Computed values

compound  system  functional  remark  result
aqueous SiH(GeH₃)₂-GeH₃ + HF + H₃O⁺ reaction (Si–Ge cleavage, SiGe cluster model)  microsolvated by 3 additional H2O, c(preassociated etchant) = 1 mol/L, direct path without an adduct  LC-ωPBE-D3(BJ)/SMD//B3LYP-D4  this method missed its lab check; a lower path may exist; ωB97M-V's barriers for Ge and SiGe are far above those from measured etch rates  Gibbs energy of activation at 25 °C taken as the largest increase from the reactants or any preceding minimum 151.6 kJ mol⁻¹; log10 of the pseudo-first-order Eyring rate constant per bond in s⁻¹ at 25 °C and 1 mol/L preassociated etchant -13.8
hydrolytic cleavage of the B–N bond of the BN cluster B(NH₂)(OH)-NHB(NH₂)₂ in aqueous solution, aided by H₃PO₄  plus 3 explicit H2O, etchant conc. 1 M, proceeding associatively  LC-ωPBE-D3(BJ)/SMD//B3LYP-D4  this method missed its lab check; probably overstates the barrier, as another protonated group would leave first  Gibbs energy of activation at 25 °C taken as the largest increase from the reactants or any preceding minimum 41.9 kJ mol⁻¹; log₁₀(k_TST/s⁻¹) per bond (25 °C, [etchant] = 1 M) 5.5
aqueous cleavage of the Sn-O bond of Sn(OH)3-OZn(OH)(H2O)2 (a cluster model of an oxide of In, Ga, Zn or Sn, such as IGZO or ITO) by oxalic acid  1 M etchant, 3 more waters treated explicitly, bond from the metal to the incoming group forms first  PBE0-D3(BJ)/SMD//B3LYP-D4  this method missed its lab check; the metal has fewer neighbors than in many solids, so may react far more easily than its film; the metal may hold too few waters; ωB97M-V's barriers on metals are below measured ones; forms with a further bridge, which can be much lower, were left out  Gibbs energy of activation at 25 °C taken as the largest increase from the reactants or any preceding minimum 84.7 kJ mol⁻¹; log₁₀(k_TST/s⁻¹) per bond (25 °C, [etchant] = 1 M) -2.0
the aqueous cleavage of the Si-C bond of Si(OH)2-CH2 in the ring Si(OH)2CH2(SiH2CH2) (a cluster model of SiC or SiCO) by HF2⁻  3 further explicit waters, etchant at 1 mol/L, associative path  ωB97M-V/SMD//B3LYP-D4  this method missed its lab check  Gibbs energy of activation at 25 °C taken as the largest increase from the reactants or any preceding minimum 75.8 kJ mol⁻¹; log₁₀(k_TST/s⁻¹) per bond (25 °C, [etchant] = 1 M) -0.5; dilute-limit log k at 25 °C (k = second-order Eyring rate constant per bond in M⁻¹ s⁻¹) -0.5